First-principles data

## V2Te2O7F2 in P-1
Boltzmann equation in r2SCAN+U+rVV10 results
share of the lattice thermal conductivity that is tunnelling between modes at 300 K by the Boltzmann equation in r2SCAN+U: 18.00 %
ratio of the lattice thermal conductivity in r2SCAN+U with dispersion forces at 300 K in the best direction to that in the worst: 2.4
mean width of the phonons, as a share of their frequency, in r2SCAN+U with dispersion forces at 300 K: 4.4 %

## Ni3O4 in Cmmm
Boltzmann equation in r2SCAN+U results
share of the lattice thermal conductivity that is tunnelling between modes at 300 K by the Boltzmann equation in r2SCAN+U: 1.06 %
mean width of the phonons, as a share of their frequency, at 300 K by the Boltzmann equation in r2SCAN+U: 1.07 %

## MoK3O4 in P-1
Boltzmann equation in r2SCAN+U results
share of the lattice thermal conductivity that is tunnelling between modes at 300 K by the Boltzmann equation in r2SCAN+U: 24.17 %
mean width of the phonons, as a share of their frequency, at 300 K by the Boltzmann equation in r2SCAN+U: 4.54 %

## Zn2NiSeO6 in C2/c
Boltzmann equation in r2SCAN+U results
share of the lattice thermal conductivity that is tunnelling between modes at 300 K by the Boltzmann equation in r2SCAN+U: 3.00 %
mean width of the phonons, as a share of their frequency, in r2SCAN+U at 300 K: 1.6 %

## La2Ni2O5 in C2/c
Boltzmann equation in r2SCAN+U results
share of the lattice thermal conductivity that is tunnelling between modes at 300 K by the Boltzmann equation in r2SCAN+U: 17.00 %
mean width of the phonons, as a share of their frequency, at 300 K by the Boltzmann equation in r2SCAN+U: 3.80 %

## MoWO4 in Cmmm
Boltzmann equation in r2SCAN+U results
share of the lattice thermal conductivity that is tunnelling between modes at 300 K by the Boltzmann equation in r2SCAN+U: 0.56 %
mean width of the phonons, as a share of their frequency, at 300 K by the Boltzmann equation in r2SCAN+U: 0.85 %

## CuBe2CoO4 in I-4
Boltzmann equation in r2SCAN+U results
share of the lattice thermal conductivity that is tunnelling between modes at 300 K by the Boltzmann equation in r2SCAN+U: 2.81 %
mean width of the phonons, as a share of their frequency, at 300 K by the Boltzmann equation in r2SCAN+U: 1.84 %

## V2Ga4O9 in P-3c1
Boltzmann equation in r2SCAN+U results
share of the lattice thermal conductivity that is tunnelling between modes at 300 K by the Boltzmann equation in r2SCAN+U: 16.85 %
mean width of the phonons, as a share of their frequency, in r2SCAN+U at 300 K: 2.9 %

## β-titanous chloride
Boltzmann equation in r2SCAN+U+rVV10 results
share of the lattice thermal conductivity that is tunnelling between modes at 300 K by the Boltzmann equation in r2SCAN+U: 2.00 %
mean width of the phonons, as a share of their frequency, at 300 K by the Boltzmann equation in r2SCAN+U: 3.40 %

## Ta4Cu2O11 in P2_12_12_1
Boltzmann equation in r2SCAN+U results
share of the lattice thermal conductivity that is tunnelling between modes at 300 K by the Boltzmann equation in r2SCAN+U: 59.62 %
ratio of the best direction's lattice thermal conductivity to the worst's at 300 K by the Boltzmann equation in r2SCAN+U: 1.35
lattice thermal conductivity in its worst direction at 300 K by the Boltzmann equation in r2SCAN+U: 1.16 W/(m K)
mean width of the phonons, as a share of their frequency, in r2SCAN+U at 300 K: 5.7 %
mean lattice thermal conductivity in r2SCAN+U at 300 K: 1.33 W/(m K)

## Cu3PrCePb2Sr2O10 in Cm
Boltzmann equation in r2SCAN+U results
share of the lattice thermal conductivity that is tunnelling between modes at 300 K by the Boltzmann equation in r2SCAN+U: 29.76 %
mean width of the phonons, as a share of their frequency, at 300 K by the Boltzmann equation in r2SCAN+U: 6.34 %

## V2TiCrRbO8 in Cm
Boltzmann equation in r2SCAN+U results
share of the lattice thermal conductivity that is tunnelling between modes at 300 K by the Boltzmann equation in r2SCAN+U: 7.30 %
mean width of the phonons, as a share of their frequency, in r2SCAN+U at 300 K: 3.0 %

## TiPt2O6 in Pbcn
Boltzmann equation in r2SCAN+U results
share of the lattice thermal conductivity that is tunnelling between modes at 300 K by the Boltzmann equation in r2SCAN+U: 1.50 %
ratio of the best direction's lattice thermal conductivity to the worst's at 300 K by the Boltzmann equation in r2SCAN+U: 2.04
lattice thermal conductivity in its worst direction at 300 K by the Boltzmann equation in r2SCAN+U: 15.11 W/(m K)
mean width of the phonons, as a share of their frequency, at 300 K by the Boltzmann equation in r2SCAN+U: 0.87 %
mean lattice thermal conductivity at 300 K by the Boltzmann equation in r2SCAN+U: 23.52 W/(m K)

## Co2BeO4 in Pnma
Boltzmann equation in r2SCAN+U+rVV10 results
share of the lattice thermal conductivity that is tunnelling between modes at 300 K by the Boltzmann equation in r2SCAN+U: 0.00 %
mean width of the phonons, as a share of their frequency, at 300 K by the Boltzmann equation in r2SCAN+U: 0.20 %

## Mo4BiLu7O24 in C2
Boltzmann equation in r2SCAN+U results
share of the lattice thermal conductivity that is tunnelling between modes at 300 K by the Boltzmann equation in r2SCAN+U: 29.80 %
ratio of the best direction's lattice thermal conductivity to the worst's at 300 K by the Boltzmann equation in r2SCAN+U: 1.38
lattice thermal conductivity in its worst direction at 300 K by the Boltzmann equation in r2SCAN+U: 1.87 W/(m K)
mean width of the phonons, as a share of their frequency, in r2SCAN+U at 300 K: 3.1 %
mean lattice thermal conductivity in r2SCAN+U at 300 K: 2.10 W/(m K)

## MoAlF6 in P2_1/c
Boltzmann equation in r2SCAN+U+rVV10 results
share of the lattice thermal conductivity that is tunnelling between modes at 300 K by the Boltzmann equation in r2SCAN+U: 5.40 %
mean width of the phonons, as a share of their frequency, at 300 K by the Boltzmann equation in r2SCAN+U: 1.90 %

## high-pressure orthorhombic tungsten(IV) oxide
Boltzmann equation in r2SCAN+U results
share of the lattice thermal conductivity that is tunnelling between modes at 300 K by the Boltzmann equation in r2SCAN+U: 0.94 %
ratio of the best direction's lattice thermal conductivity to the worst's at 300 K by the Boltzmann equation in r2SCAN+U: 1.56
lattice thermal conductivity in its worst direction at 300 K by the Boltzmann equation in r2SCAN+U: 20.40 W/(m K)
mean width of the phonons, as a share of their frequency, at 300 K by the Boltzmann equation in r2SCAN+U: 0.49 %
mean lattice thermal conductivity in r2SCAN+U at 300 K: 27.3 W/(m K)

## Ni2NaKO4 in P2_1/c
Boltzmann equation in r2SCAN+U results
share of the lattice thermal conductivity that is tunnelling between modes at 300 K by the Boltzmann equation in r2SCAN+U: 6.00 %
mean width of the phonons, as a share of their frequency, at 300 K by the Boltzmann equation in r2SCAN+U: 1.70 %

## KFePtO4 in Pmmn
Boltzmann equation in r2SCAN+U results
share of the lattice thermal conductivity that is tunnelling between modes at 300 K by the Boltzmann equation in r2SCAN+U: 3.69 %
mean width of the phonons, as a share of their frequency, in r2SCAN+U at 300 K: 1.4 %

## Cu2V2O7 in P-1
Boltzmann equation in r2SCAN+U results
share of the lattice thermal conductivity that is tunnelling between modes at 300 K by the Boltzmann equation in r2SCAN+U: 21.00 %
mean width of the phonons, as a share of their frequency, at 300 K by the Boltzmann equation in r2SCAN+U: 3.30 %

## Nd4NiMn3O12 in P-1
Boltzmann equation in r2SCAN+U results
share of the lattice thermal conductivity that is tunnelling between modes at 300 K by the Boltzmann equation in r2SCAN+U: 8.73 %
mean width of the phonons, as a share of their frequency, at 300 K by the Boltzmann equation in r2SCAN+U: 2.09 %

## kusachiite (bismuth cuprate)
Boltzmann equation in r2SCAN+U results
share of the lattice thermal conductivity that is tunnelling between modes at 300 K by the Boltzmann equation in r2SCAN+U: 7.00 %
mean width of the phonons, as a share of their frequency, at 300 K by the Boltzmann equation in r2SCAN+U: 2.50 %

## CuLiO2 in P2_1/c
Boltzmann equation in r2SCAN+U results
share of the lattice thermal conductivity that is tunnelling between modes at 300 K by the Boltzmann equation in r2SCAN+U: 10.63 %
ratio of the lattice thermal conductivity in r2SCAN+U at 300 K in the best direction to that in the worst: 1.8
lattice thermal conductivity in r2SCAN+U at 300 K in the worst direction: 3.32 W/(m K)
mean width of the phonons, as a share of their frequency, in r2SCAN+U at 300 K: 3.9 %
mean lattice thermal conductivity at 300 K by the Boltzmann equation in r2SCAN+U: 4.37 W/(m K)

## Be4CuO4F in P3m1
Boltzmann equation in r2SCAN+U results
share of the lattice thermal conductivity that is tunnelling between modes at 300 K by the Boltzmann equation in r2SCAN+U: 0.14 %
ratio of the best direction's lattice thermal conductivity to the worst's at 300 K by the Boltzmann equation in r2SCAN+U: 3.71
lattice thermal conductivity in its worst direction at 300 K by the Boltzmann equation in r2SCAN+U: 35.15 W/(m K)
mean width of the phonons, as a share of their frequency, at 300 K by the Boltzmann equation in r2SCAN+U: 0.35 %
mean lattice thermal conductivity at 300 K by the Boltzmann equation in r2SCAN+U: 98.72 W/(m K)
mean lattice thermal conductivity in r2SCAN+U at 300 K in grains of 20 nm: 25.5 W/(m K)

## NiAu2GeO4 in P2/m
Boltzmann equation in r2SCAN+U results
share of the lattice thermal conductivity that is tunnelling between modes at 300 K by the Boltzmann equation in r2SCAN+U: 0.97 %
mean width of the phonons, as a share of their frequency, in r2SCAN+U at 300 K: 1.1 %

## Co5CaO10 in P-1
Boltzmann equation in r2SCAN+U results
share of the lattice thermal conductivity that is tunnelling between modes at 300 K by the Boltzmann equation in r2SCAN+U: 1.80 %
mean width of the phonons, as a share of their frequency, in r2SCAN+U at 300 K: 0.6 %

## VMg3O4 in R-3m
Boltzmann equation in r2SCAN+U results
share of the lattice thermal conductivity that is tunnelling between modes at 300 K by the Boltzmann equation in r2SCAN+U: 1.18 %
mean width of the phonons, as a share of their frequency, at 300 K by the Boltzmann equation in r2SCAN+U: 0.63 %

## Mn5Co3O16 in Cm
Boltzmann equation in r2SCAN+U results
share of the lattice thermal conductivity that is tunnelling between modes at 300 K by the Boltzmann equation in r2SCAN+U: 0.72 %
mean width of the phonons, as a share of their frequency, at 300 K by the Boltzmann equation in r2SCAN+U: 0.44 %

## MoAlO3 in P2_1/m
Boltzmann equation in r2SCAN+U results
share of the lattice thermal conductivity that is tunnelling between modes at 300 K by the Boltzmann equation in r2SCAN+U: 0.71 %
mean width of the phonons, as a share of their frequency, at 300 K by the Boltzmann equation in r2SCAN+U: 0.86 %

## LaNiO4 in P-1
Boltzmann equation in r2SCAN+U results
share of the lattice thermal conductivity that is tunnelling between modes at 300 K by the Boltzmann equation in r2SCAN+U: 2.74 %
mean width of the phonons, as a share of their frequency, in r2SCAN+U at 300 K: 2.5 %

## Ni5Sr6O15 in P321
Boltzmann equation in r2SCAN+U results
share of the lattice thermal conductivity that is tunnelling between modes at 300 K by the Boltzmann equation in r2SCAN+U: 46.81 %
mean width of the phonons, as a share of their frequency, in r2SCAN+U at 300 K: 5.2 %

## Nd3Ni2TaO9 in P21/c
Boltzmann equation in r2SCAN+U results
share of the lattice thermal conductivity that is tunnelling between modes at 300 K by the Boltzmann equation in r2SCAN+U: 18.39 %
mean width of the phonons, as a share of their frequency, in r2SCAN+U at 300 K: 2.5 %